[DFT-PBEsol] Mg7Zn intermetallic (space group P-6m2): theoretical energy gap = 0.00 eV
[HSE06@PBE] MgZnSe2 (space group R-3m), -2.4% uniaxial strain along [0001]: theoretical energy gap = 1.13 eV
[BLYP+D3] GaAl2Sb2As (space group I-4m2): theoretical energy gap = 0.32 eV
[PW91] indium gallium phosphide (InGaP2) (space group P3m1), uniaxial [0001] strain of +1.2%: theoretical energy gap = 0.42 eV; vs expt.: InGaP2 (phase not stated): band gap = 1.83 eV (p-type layer in tandem cell)